Calculated properties

We ran r2SCANh on In₂GaBP₄ (No. 25) (remark: doubtful: it includes the strain energy of another functional's geometry) and found that its energy of mixing from Ga3BP4 and In3BP4 in the Pmm2 structure is 37.51 meV/atom.